At the r2SCAN ΔSCF on r2SCAN+rVV10 geometries level, a Pt atom (in C8H13Pt; bonded to 4 C, and to 4 W of the surface) of reacted Pt(MeCp)Me3 (split into C8H13Pt (on W) and CH3 (on W)) on bare W(110) (coverage 0.88 per nm²) (remark: its lab check passed, but had no case like this; its calibration, in a metal, may not carry over; other products may be lower; less sure for a transition metal in a compound) shows a Pt 4f7/2 core-electron binding energy (CEBE) from E_F on a scale anchored to one measured line of 72.60 eV.
According to r2SCAN ΔSCF on r2SCAN+rVV10 geometries, a surface Pt atom (bonded to 9 Pt, and to Mo of the adsorbate; 0.1 Å above the adsorbate-free surface's top heavy atom; one of 2 alike) beside the adsorbed product of the step MoO2Cl2 → MoOCl2* + O* on clean Pt(111) (0.94 nm⁻² coverage) (remark: its lab check passed, but had no case like this; the program warned about the relaxation's electronic state; the product may have lower forms) has a Pt 4f7/2 core-electron binding energy (CEBE) from E_F on a scale anchored to one measured line of 71.33 eV, a Pt 4f7/2 binding energy shift relative to the substrate peak of 0.27 eV, an initial-state component of the Pt 4f7/2 binding energy shift with respect to the substrate line of -0.01 eV and a final-state contribution to the Pt 4f7/2 core-level shift relative to the substrate peak of 0.28 eV.
At the PBEsol ΔSCF on r2SCAN+rVV10 geometries level, a Pt atom (bonded to 4 O) of gaseous bis(acetylacetonato)platinum (Pt(acac)2) (gas phase, single molecule) (remark: its lab check passed, but lacked some of these elements; its calibration, in a metal, may not carry over; less sure for a transition metal in a compound) shows a binding energy E_b of the platinum 4f7/2 level with respect to the vacuum level on a scale anchored to one measured peak of 78.05 eV.
According to RPBE ΔSCF on r2SCAN+rVV10 geometries, a Pt atom (bonded to 8 C) of gaseous trimethyl(methylcyclopentadienyl)platinum (Pt(MeCp)Me3) (gas phase, single molecule) (remark: its lab check passed, but lacked some of these elements; its calibration, in a metal, may not carry over; less sure for a transition metal in a compound) has a binding energy E_b of the platinum 4f7/2 level with respect to the vacuum level on a scale anchored to one measured peak of 78.72 eV.
According to RPBE ΔSCF on r2SCAN+rVV10 geometries, a Pt atom (in C9H15Pt; bonded to 8 C) of the adsorbed product of the step Pt(MeCp)Me3 → C9H15Pt* + H* (Pt(MeCp)Me3 dissociates at a C-H bond of the ring's methyl) on Ir(111), with a quarter layer of O in fcc hollows (2×2) (coverage 0.98 per nm²) (remark: its lab check passed, but had no case like this; its calibration, in a metal, may not carry over; the product may have lower forms; less sure for a transition metal in a compound) has a Pt 4f7/2 core-electron binding energy (CEBE) from E_F on a scale anchored to one measured line of 73.17 eV.
According to PBEsol ΔSCF on r2SCAN+rVV10 geometries, a Pt atom (in C3H9Pt; bonded to 3 C, and to 2 Si and Ti of the surface) of reacted Pt(MeCp)Me3 (split into C3H9Pt (on Si and Ti) and C6H7 (on Ti)) on bare (001) surface of C54-TiSi₂ (0.64 nm⁻² coverage) (remark: its lab check passed, but had no case like this; the thin slab distorts; the surface is metastable, as it has a lower form; its calibration, in a metal, may not carry over; other products may be lower; less sure for a transition metal in a compound) has a Pt 4f7/2 core-electron binding energy (CEBE) from E_F on a scale anchored to one measured line of 72.77 eV.
According to r2SCAN ΔSCF on r2SCAN+rVV10 geometries, a Pt atom (in C9H15Pt; bonded to 8 C) of the adsorbed product of the step Pt(MeCp)Me3 → C9H15Pt* + H* (Pt(MeCp)Me3 dissociates at a C-H bond of the ring's methyl) on Ru(0001), with a quarter layer of O in hcp hollows (2×2) (coverage 0.99 per nm²) (remark: its lab check passed, but had no case like this; its calibration, in a metal, may not carry over; the product may have lower forms; less sure for a transition metal in a compound) has a Pt 4f7/2 core-electron binding energy (CEBE) from E_F on a scale anchored to one measured line of 73.43 eV.
At the RPBE ΔSCF on r2SCAN+rVV10 geometries level, a Pt atom (in C7H10Pt; bonded to 3 C, and to 3 Co of the surface) of reacted Pt(MeCp)Me3 (split into C7H10Pt (on Co) and 2 × CH3 (on Co)) on bare Co(0001) (coverage 1.19 per nm²) (remark: its lab check passed, but had no case like this; its calibration, in a metal, may not carry over; other products may be lower; less sure for a transition metal in a compound) shows a Pt 4f7/2 core-electron binding energy (CEBE) from E_F on a scale anchored to one measured line of 71.33 eV.
According to PBEsol ΔSCF on r2SCAN+rVV10 geometries, a Pt atom (bonded to 3 C, and to 3 Mo of the surface) of intact adsorbed Pt(MeCp)Me3 on clean Mo(110) (0.89 nm⁻² coverage) (remark: its lab check passed, but had no case like this; partly dissociated, with a bond stretched by over 18%; its calibration, in a metal, may not carry over; less sure for a transition metal in a compound) has a Pt 4f7/2 core-electron binding energy (CEBE) from E_F on a scale anchored to one measured line of 72.27 eV.